- amorphous MoO3 (a proxy for native Mo oxide) versus amorphous SiO2 at OH coverages of 4.1 and 4.1 nm⁻² respectively, initial uptake of HfCl4 after the inhibitor butylphosphonic acid (100 Pa; a layer with a one-molecule gap in each cell wherever it stays), precursor at 10 Pa: transition-state theory on r²SCAN+rVV10 (no better than guessing on published processes) (remark: this method missed its lab check on sticking probabilities; first steps on ideal surfaces, not a film's selectivity; one patch of a glass that a learned potential made; the slab has a lower form; this approach missed its lab check on selectivity; uptake on SiO2 may be too high; uptake on oxidised Mo is rough) log₁₀(r(oxidised Mo)/r(SiO2)), T = 150 °C 0.0, log₁₀(r(oxidised Mo)/r(SiO2)), T = 250 °C 0.0, log₁₀(r(oxidised Mo)/r(SiO2)), T = 350 °C 0.0